PBE gives SnSi5C4Ge2 (space group P3m1) a unit cell dimension a of 3.395 Å and a lattice constant c of 17.48 Å.
PBE gives sodium(001) surface (space group Pm-3n) (thickness t = 4.1 Å) a work function of 2.63 eV. Measurements on Na (Im-3m) find a work function of 2.75 eV (very pure sample).
LDA predicts that Cs2Pb2BrCl5 (space group I4/mmm) (remark: doubtful: it includes the strain energy of another functional's geometry) has a ΔHf of -1.62 eV atom⁻¹.
r²SCAN gives IrTeSe (space group Cm) an electronic density of states near the Fermi level (within about 0.4 eV) of 0.235 states/eV per atom and an enthalpy of mixing ΔH_mix from the C2/m end members IrTe2 and IrSe2 of 20.10 meV atom⁻¹.
PET-OMAD-S (machine-learned potential) predicts that ZnAg3 (space group P6_3/mmc) has a cell volume per atom of 15.9 Å³ per atom.
PBE predicts that rock-salt zirconium nitride(001) surface (space group Fm-3m) (thickness t = 20.5 Å) (remark: doubtful: it includes the strain energy of another functional's geometry) has a surface energy of 1.34 J/m^2.
LDA predicts that a 2D sheet of ordered Sc2Se1.5Te1.5 (space group P2/m) (N = 2 layers) has an IP of 5.64 eV.
PBE predicts that a sheet of La2O2Bi2SeS3 (remark: doubtful) has a CBM depth below vacuum of 4.62 eV.
r²SCAN gives a C-for-N substitution (CN) (next to 2 Hf and 4 Ti) in HfTi5N6 (space group P-1) (sublattice concentration 1/12) (remark: doubtful: it includes the strain energy of another functional's geometry) a substitution energy of 1.55 eV.
optB88-vdW gives the (11-20) surface of BaCaF4 (space group R-3m) (4.1 Å film) (remark: doubtful: it includes the strain energy of another functional's geometry) a surface energy of 0.52 J/m^2.
PET-MAD-S 1.6 (machine-learned potential) predicts that Hf3S3Te2Se (space group P31m) (remark: doubtful: it includes the strain energy of another functional's geometry) has a ΔHf of -1.48 eV atom⁻¹.
PBE gives ZrTiN2O(010) surface (space group Cc) (thickness t = 8.1 Å) an average nearest-neighbour interatomic distance of 1.962 Å, an extent of the slab's atomic coordinates along the surface normal of 6.999 Å and a minimum interatomic distance of 1.868 Å.